Calculated properties

Crystal & Symmetry & Case & Theory & Volume [Å³ per atom] \\
\hline
orthorhombic HfZn$_5$ & Cmmm & - & hybrid DFT (HSE06) & 16 \\
tetragonal LaCoAl$_5$ & P4/mmm & at 6 GPa & r2SCAN+rVV10 & 17 \\